Q: What does HSE give for niobium hemicarbide (space group Pnma)?
A: The volume per atom is 14 Å^3/atom.